Calculated properties

Ru/o-HfO2/Ru stack in short circuit ((001)-oriented Pca2_1 film, (0001)-oriented metal), 8 cation planes thick, hcp Ru strained to fit the film, abrupt single-domain model, polarization counted from cubic fluorite, polarized from bottom to top, with one O moved from the film's outermost layer into the electrode at the top interface, one per 79 Å², neutral cell
functional: r2SCAN+rVV10
remark: not checked against measurements; the electrode is strained by up to 6.4%
number of electrons donated by the defect to the bottom electrode's own atoms (Bader analysis): 0.05
number of electrons donated by the defect to the top electrode's own atoms (Bader analysis): -0.24
Bader charge of the shifted O atom: -0.94 e
depth of the moved O beyond the electrode's first metal plane: 0.68 angstrom

gaseous IrCl(OH), name: chloro(hydroxo)iridium
functional: binary-encounter-Bethe (BEB) theory on G0W0 levels//ωB97X-D3(BJ)
remark: not checked against measurements
maximum of the total ionization cross section σ_ion(E) for electron collisions: 11.6 Å²
electron ionization (EI) cross-section peak energy: 76 eV

oxygen interstitial (O_i) in a-In-Ga-Zn-O with In:Ga:Zn = 1:1:4, site whose q = 0 optimized structure is a peroxide, cation distances 2.00 Å (Zn) and 2.20 Å (In) for one O, 1.97 and 1.99 Å (both Zn) for the other
functional: DD-PBE0
remark: a learned potential made the glass; not checked against measurements, and a related check on crystals missed; a single hole may be bound too weakly; one site in one model; includes a lasting rearrangement of the glass; a lower form of another sort isn't counted
transition level ε(0/-) measured down from the CBM: 0.98 eV
transition level ε(-/2-) measured down from the CBM: 1.72 eV
acceptor ionization energy (0/-): 2.32 eV
transition level ε(-/2-) measured from the VBM: 1.58 eV

reaction TiCpCl3* → Ti(cyclo[CCHCHCHCH])Cl3* + H* on Si-terminated C54-TiSi2(111) precovered with 3.7 N(CH3)2 per nm², surface cell area 1.36 nm²
functional: r2SCAN+rVV10//rev-vdW-DF2
remark: the same calculation in rev-vdW-DF2 missed its lab check on clean surfaces' barriers; the layer rearranges into a higher form than its reference, and a lower one may exist
energy barrier for the surface reaction from the adsorbed initial state: 2.17 eV
TS energy vs. gas-phase reactant: 1.46 eV
ΔΔE_TS (covered − clean, each vs. gas phase): 1.04 eV

gas-phase ligand exchange Rh(C2H4)2(acac) + SiH3N(CH3)2 → Rh(N(CH3)2)(C2H4)2 + SiH3OC(CH3)(CHC(CH3)(O)), acac: acetylacetonate
functional: transition-state theory with Eckart tunneling on ωB97M-V//ωB97X-D3(BJ)
remark: not checked against measurements; in ωB97M-V at 300 °C it's limited by the products' separation, so only an upper bound
high-pressure-limit log₁₀(reaction efficiency per collision) at 100 °C: -21.3
high-pressure-limit log₁₀(reaction efficiency per collision) at 200 °C: -16.6
high-pressure-limit log₁₀(reaction efficiency per collision) at 300 °C: -13.6
high-pressure-limit log₁₀(reaction efficiency per collision) at 400 °C: -12.1

bare Pd(111), surface Pd atom (bonded to 9 Pd, and to C of the adsorbate; 0.2 Å above the adsorbate-free surface's top heavy atom; one of 2 alike) beside reacted GaMe3 (split into CH3Ga (on Pd) and 2 × CH3 (on Pd)), coverage 0.95 per nm²
functional: RPBE ΔSCF on r2SCAN+rVV10 geometries
remark: its lab check passed, but had no case like this; other products may be lower
Pd 3d5/2 BE (vs. EF, one-point calibration to experiment): 335.79 eV
Pd 3d5/2 binding energy shift relative to the substrate peak: 0.71 eV

wurtzite AlN (space group P63mc), Ca on Al's site next to O on N's site, charge +1, spin 1/2, about C1 symmetry, nucleus: N with 4 Al at 1.86 to 1.90 Å, 2.8 Å from the atom with the most spin
functional: HSE
Np↑ − Np↓ in the atom's PAW sphere: 0.046 electrons

Sn ad-cluster of 6 atoms on Ag(111), no reaction with the surface
functional: r2SCAN+rVV10
remark: this method missed its lab check
E_upright/heaped − E_flat: 0.32 eV

subsurface interstitial H under the Si/Ti-terminated Ti5Si3(0001) surface, the most weakly bound atom of an adsorbed layer of 10.4 H atoms/nm² (5 per cell), with the others left on the surface, most stable site 2.15 to 4.3 Å deep
functional: RPBE on rescaled rev-vdW-DF2 geometries
remark: the same calculation in rev-vdW-DF2 missed its lab check on pure metals
energy relative to the H adatom: -0.35 eV

β-Si3N4 (space group P63/m), Ir on Si's site, charge -2, spin 1/2, about C1 symmetry, nucleus: Si with 4 N at 1.63 to 1.77 Å, 3.04 Å from the atom with the most spin
functional: PBEsol on HSE06 geometries
remark: the ground state is unsure; the isotropic part lacks core polarization
isotropic hyperfine constant a(²⁹Si): -12.8 MHz
²⁹Si anisotropic HFCC A_aniso (A∥ = A_iso + 2A_aniso): -1.02 MHz

monoclinic ZrO2 (space group P21/c), Y on Zr's site, charge 0, spin 1/2, about C1 symmetry, nucleus: Zr with 7 O at 2.05 to 2.25 Å, 2.17 Å from the atom with the most spin
functional: DD-PBE0 on HSE06 geometries
remark: a lower, rearranged state exists
⁹¹Zr nuclear quadrupole coupling constant (NQCC): 17.1 MHz
spin density integrated over the atom's Voronoi cell: -0.015 electrons

low-k organosilicate glass (SiCOH) with a 1:3 CH3:Si ratio (Si30C10O55H30 supercell), reaction Si-CH3 + H2S → Si-SH + CH4 of one molecule with one Si-CH3 bond, at one 1.84 Å Si–C linkage selected for a low-energy saddle point, target Si bonded to 3 O and 1 C, leaving C to 3 H and 1 Si, with Si–C–X angles of 111°, 111° and 111°
functional: transition-state theory on r2SCAN+rVV10
remark: not checked against measurements; the glass is a bond-switching model; no tunnelling or back reaction
log10 prefactor (s⁻¹, incl. ZPE term, 25 °C): 12.3
log10 of the reaction rate constant k in s⁻¹ at 400 °C, starting from the molecular precursor state beside the bond: -6.6
log10 of the rate in s⁻¹, normalized per bond, at the equilibrium gas loading for 1 bar and 400 °C: -10.5
log10 prefactor (s⁻¹, incl. ZPE term, 400 °C): 11.8
log10 of the reaction rate constant k in s⁻¹ at 900 °C, starting from the molecular precursor state beside the bond: 1.1
log10 of the rate in s⁻¹, normalized per bond, at the equilibrium gas loading for 1 bar and 900 °C: -3.6

a-InGaZnO4 (cooling rate 3 K/ps), O atom (of a hydroxyl; neighbours Ga at 1.88 Å (which has 4 O), In at 2.18 Å (6 O); H at 0.997 Å; 1.0 Å from the defect) at interstitial H (charge +1; as a hydroxyl; nearest metals Ga at 2.3 Å, In at 2.5 Å, In at 2.8 Å, In at 3.1 Å and Zn at 3.2 Å), 1 eV smearing, energy calibration from the experimental ZnO peak position
functional: r2SCAN with half a core hole
remark: not checked against measurements; a learned potential made the glass
X-ray absorption cross-section σ at O K-edge peak 1 of 2: 0.60 Mb
O K-edge XAS peak cross-section (peak 2 of 2): 1.77 Mb

amorphous mixed oxide of indium, gallium and zinc in the atomic proportions 1:4:1, O atom (of a hydroxyl; neighbours Ga at 1.84 Å (which has 4 O), Zn at 2.05 Å (4 O); H at 0.981 Å; 0.98 Å from the defect) at interstitial H (charge +1; as a hydroxyl; nearest metals Ga at 2.4 Å, Zn at 2.5 Å, Ga at 3.1 Å, Ga at 3.2 Å and Ga at 3.3 Å)
functional: r2SCAN with half a core hole
remark: such values missed their lab check; a learned potential made the glass; includes a lasting rearrangement of the glass
O K-edge NEXAFS onset shift referenced to the same atom without the defect: 2.39 eV
shift in the center of gravity of the O K-edge absorption relative to the same atom without the defect: 1.57 eV

the aqueous conversion of [Ce(C3H3O4)(H2O)7]³⁺ (tricapped trigonal prismatic, singlet, ligand bound by 2 carboxyl O, protonated at carboxyl O) to [Ce(C3H4O4)(OH)(H2O)6]³⁺ (square antiprismatic, singlet, ligand bound by 1 carboxyl O, protonated at carboxyl O ×2), balanced by liquid water; ligand, in any protonation state: malonate
functional: r2SCAN-D4/SMD//B3LYP-D4 with no outer waters
remark: not checked against measurements
standard free energy change ΔG° at 25 °C: 11.6 kJ mol⁻¹

diffusion of the pair of substitutional S and a vacancy on Ni sites along the coincidence interface of NiAl(110) with N-terminated wurtzite AlN(000-1), 8:11 surface unit cells, twist angle 12.4°, in-plane strain in AlN of 3.7% and -2.7%
functional: RPBE
remark: the same calculation in r2SCAN missed its lab check; an idealized interface; a path might leave an antisite behind; a lower path may exist
migration energy along [001]: 3.27 eV
migration energy along [1-10]: 2.27 eV
lowest-direction migration energy relative to bulk: -0.21 eV
migration barrier in the easiest direction minus the bulk's, plus the segregation energy: -3.57 eV